Simulation summary

Within DFT-r2SCAN, titanium monoantimonide (TiSb) [#194] is found to have an ε<sub>1</sub> at 633 nm of 8.5 and an imaginary part of the dielectric constant at a wavelength of 633 nm of 16. AlFe<sub>5</sub>Ti<sub>4</sub> [#123] was studied in DFT-r2SCAN, where its C<sub>11</sub> equals 412 GPa, its C<sub>12</sub> equals 102 GPa, its C<sub>13</sub> equals 101 GPa, its C<sub>33</sub> equals 409 GPa, its C<sub>44</sub> equals 93.1 GPa and its C<sub>66</sub> equals 104 GPa.